{"compound": "C27 Si26 Ti1", "space_group": "F-43m", "method": "r2SCANh", "computed band gap [eV]": 2.32}
{"compound": "Li2ZnGe3 (lithium zinc germanide)", "space_group": "P3m1", "method": "r2SCAN+rVV10", "magnetization M [Bohr magnetons per atom]": 0.00}
{"compound": "Hf2AlN MAX phase", "space_group": "P63/mmc", "method": "revTPSS", "ρ [g/cm^3]": 10.64, "Fermi-level density of states [per eV per atom]": 0.32}
{"compound": "O4 S1 Te1", "space_group": "Cc", "method": "G0W0 with spin-orbit coupling", "computed band gap [eV]": 5.01}
{"compound": "Pr5Si3 (praseodymium silicide)", "space_group": "I4/mcm", "system": "(001) facet", "method": "RPBE", "DFT (RPBE) adsorption energy for H* [eV]": -0.71}
{"compound": "lithium nitride (Li3N)", "space_group": "P6/mmm", "method": "r2SCAN meta-GGA", "ρ [g/cm^3]": 1.33, "atomization energy per atom [eV/atom]": 2.83, "experimental value": "density = 1.28 g/cm³"}
{"compound": "barium trisulfide (BaS3)", "space_group": "P2_12_12", "method": "r2SCAN+rVV10", "ρ [g/cm^3]": 3.66, "decomposition energy (negative if stable) [meV per atom]": 59, "atomization energy per atom [eV/atom]": 4.13, "experimental value": "BaS3 (P-421m): density = 3.94 g/cm³"}
{"compound": "Ti2CrB2 (titanium chromium boride)", "space_group": "P4/mbm", "method": "r2SCAN meta-GGA", "average volume per atom [Å3/atom]": 10.8}